Compound & Space group & System & Method & Remark & Result \\
\hline
BSi2As & I-42d & +1.5% biaxial strain in the (001) plane & MACE-MPA-0 (machine-learned potential) & - & energy relative to the unstrained structure 2.390 meV/atom; average in-plane stress (σxx + σyy)/2 (tensile > 0) 1.544 GPa \\
barium disilicide & P4_332 & +1% biaxial strain in the (111) plane & DFT-LDA & - & energy relative to the unstrained structure 2.075 meV/atom; average in-plane stress (σxx + σyy)/2 (tensile > 0) 1.353 GPa \\
SnPb4Te5 & R-3m & -1% biaxial strain in the (0001) plane & DFT (PBEsol) & - & energy relative to the unstrained structure 1.323 meV/atom; average in-plane stress (σxx + σyy)/2 (tensile > 0) -0.650 GPa \\
silver aluminum telluride & I-42d & +1.6% uniaxial strain along [110] & r2SCAN+SOC & - & energy relative to the unstrained structure 1.126 meV/atom; σ (uniaxial, tension positive) 0.732 GPa \\
Ir3CoSb4Te4 & R3 & +2.4% biaxial strain in the (0001) plane & SCAN+rVV10 & - & energy relative to the unstrained structure 18.80 meV/atom; average in-plane stress (σxx + σyy)/2 (tensile > 0) 5.657 GPa \\
tetragonal silicon disulfide & - & +0.5% uniaxial strain along [100] & PET-OMat-S (machine-learned potential) & - & energy relative to the unstrained structure 0.052 meV/atom; σ (uniaxial, tension positive) 0.148 GPa \\
Ba3SrHf4O12 & Amm2 & +3.6% biaxial strain in the (001) plane, other dimensions held & DFT (PBEsol) & - & energy relative to the unstrained structure 38.73 meV/atom; average in-plane stress (σxx + σyy)/2 (tensile > 0) 11.30 GPa \\
AgCuAl2O4 & P-6m2 & -1% biaxial strain in the (0001) plane & DFT (PBEsol) & - & energy relative to the unstrained structure 2.866 meV/atom; average in-plane stress (σxx + σyy)/2 (tensile > 0) -3.779 GPa \\
4H-silicon carbide & P6_3mc & -1.5% biaxial strain in the (11-20) plane & MEAM (force field) & - & energy relative to the unstrained structure 7.302 meV/atom; average in-plane stress (σxx + σyy)/2 (tensile > 0) -7.603 GPa \\
SnGe & P-6m2 & +1.5% uniaxial strain along [0001] & PET-OMat-S (machine-learned potential) & - & energy relative to the unstrained structure 2.058 meV/atom; σ (uniaxial, tension positive) 1.419 GPa \\
indium monosulfide & R-3m & -2% biaxial strain in the (0001) plane & PET-OMAD-S+D3(BJ) (machine-learned potential) & - & energy relative to the unstrained structure 6.497 meV/atom; average in-plane stress (σxx + σyy)/2 (tensile > 0) -2.185 GPa \\
β-tellurium trioxide & - & +2.4% biaxial strain in the (0001) plane, other dimensions held & PET-OMat-S (machine-learned potential) & - & energy relative to the unstrained structure 7.479 meV/atom; average in-plane stress (σxx + σyy)/2 (tensile > 0) 4.017 GPa \\
ZrSn2Se6 & R-3 & -3.6% biaxial strain in the (0001) plane & r2SCAN+D3(BJ) & - & energy relative to the unstrained structure 27.75 meV/atom; average in-plane stress (σxx + σyy)/2 (tensile > 0) -4.960 GPa \\
Sn2CdZnP2As2 & C2 & +2% uniaxial strain along [001] & r2SCAN meta-GGA & - & energy relative to the unstrained structure 1.824 meV/atom; σ (uniaxial, tension positive) 1.183 GPa \\
Al3AsSb2 & I-4m2 & -2.4% biaxial strain in the (001) plane & PET-OMAD-S+D3(BJ) (machine-learned potential) & - & energy relative to the unstrained structure 7.950 meV/atom; average in-plane stress (σxx + σyy)/2 (tensile > 0) -2.053 GPa \\
Zn3Mg2SSe4 & R3m & +1.6% biaxial strain in the (10-10) plane, other dimensions held & DFT (PBEsol) & - & energy relative to the unstrained structure 4.904 meV/atom; average in-plane stress (σxx + σyy)/2 (tensile > 0) 2.055 GPa \\
SiGeCl4 & Pmn2_1 & +3% biaxial strain in the (100) plane, other dimensions held & r2SCAN+D3(BJ) & - & energy relative to the unstrained structure 2.427 meV/atom; average in-plane stress (σxx + σyy)/2 (tensile > 0) 0.413 GPa \\
AlN & Fm-3m & -1.6% uniaxial strain along [111] & DFT (PBEsol) & - & energy relative to the unstrained structure 4.526 meV/atom; σ (uniaxial, tension positive) -10.84 GPa \\
GaFrO2 & I-42d & -1.2% biaxial strain in the (001) plane & r2SCAN+D3(BJ)-ATM & - & energy relative to the unstrained structure 1.532 meV/atom; average in-plane stress (σxx + σyy)/2 (tensile > 0) -1.093 GPa \\
yttrium oxytelluride & I4/mmm & -1.6% biaxial strain in the (110) plane & DFT (PBEsol) & - & energy relative to the unstrained structure 5.711 meV/atom; average in-plane stress (σxx + σyy)/2 (tensile > 0) -3.031 GPa \\
Hf2GeN & P6_3/mmc & +2.4% biaxial strain in the (0001) plane & DFT (PBEsol) & doubtful & energy relative to the unstrained structure 10.44 meV/atom \\
HgBa2O2Br2 & C2/m & +2.4% uniaxial strain along [001] & DFT (PBEsol) & - & energy relative to the unstrained structure 1.847 meV/atom; σ (uniaxial, tension positive) 0.957 GPa \\
rubidium hydrosulfide & Cmcm & -2% biaxial strain in the (001) plane & r2SCAN+D3(BJ) & - & energy relative to the unstrained structure 1.499 meV/atom; average in-plane stress (σxx + σyy)/2 (tensile > 0) -0.491 GPa \\
Si2CN4 & Aea2 & +1% biaxial strain in the (001) plane & r2SCAN+D4 & - & energy relative to the unstrained structure 3.377 meV/atom; average in-plane stress (σxx + σyy)/2 (tensile > 0) 4.163 GPa \\